Computed values

Calculations on Hf substituting for Zr (site 2 of 2) in ZrMoN2 (R-3) (1 in 12) with HSE12s yield a density of states within about 0.4 eV of the Fermi energy of 0.231 states/eV per atom.

With r2SCAN, we obtain for Cu incorporated on the Pd sublattice (CuPd) in W$_{2}$Ir$_{9}$Pd (P4/mmm) (substitution level 1/4) a density of states within about 0.4 eV of the Fermi energy of 0.606 states/eV per atom.

Calculations on a neutral Cu-on-Mn antisite defect (CuMn) in CuMnTe$_{2}$ (P$\bar{4}$m2) (supercell of 32 atoms) with PBEsol yield a density of states within about 0.4 eV of the Fermi energy of 0.487 states/eV per atom, a spin polarization near E$_{F}$ of 56.92 %, a total spin magnetic moment of the cell of 26 μ_B and a maximum atom-resolved spin moment of 3.895 μ_B.

Calculations on a neutral Ga-on-Sn antisite defect (GaSn) in Y$_{6}$GaSn$_{2}$ (P$\bar{6}$2m) (supercell of 27 atoms) with r2SCAN yield a density of states within about 0.4 eV of the Fermi energy of 1.207 states/eV per atom.

Calculations on Zn incorporated on the Ru sublattice (ZnRu) in WC-type RuB (5.56% Zn-doped) with r2SCAN+D3(BJ) yield a density of states within about 0.4 eV of the Fermi energy of 0.296 states/eV per atom.

With r2SCAN, we obtain for a neutral Mn-on-Au antisite defect (MnAu) (site 2 of 3) in MnAu$_{7}$ (I4/mmm) (supercell of 32 atoms) a density of states within about 0.4 eV of the Fermi energy of 0.319 states/eV per atom, a spin polarization near E$_{F}$ of 1.19 %, a total spin magnetic moment of the cell of 4.14 μ_B and a maximum atom-resolved spin moment of 4.326 μ_B.

Calculations on Hf substituting for Zr (15-fold site) in Zr3AlC (Cmcm) (1 in 18) with r2SCAN yield a density of states within about 0.4 eV of the Fermi energy of 0.633 states/eV per atom.

Calculations on As substituting for Ge (site 3 of 7) in Sn3Ge7Si2 (Cm) (1 in 21) with HSE06 yield a density of states within about 0.4 eV of the Fermi energy of 0.142 states/eV per atom.

With mBEEF, we obtain for LaIrAl$_{6}$ (P4/mmm) a density of states within about 0.4 eV of the Fermi energy of 0.302 states/eV per atom.

Calculations on Cl incorporated on the S sublattice (ClS) (site 3 of 4) in PtSTe (Pm) (substitution level 1/16) with optB88-vdW yield a density of states within about 0.4 eV of the Fermi energy of 0.344 states/eV per atom.

Calculations on Hf2GeN (P63/mmc) with HSE06 yield a density of states within about 0.4 eV of the Fermi energy of 0.318 states/eV per atom.

Calculations on a neutral vanadium vacancy ($\mathrm{Vac_{V}}$) (11-fold site) in HfV$_{6}$P$_{4}$ (P$\bar{6}$m2) (supercell of 33 atoms) with r2SCAN+SOC (remark: doubtful: the average over energy may be far from the value at the Fermi level itself, and can even change the other way) yield a density of states within about 0.4 eV of the Fermi energy of 0.801 states/eV per atom.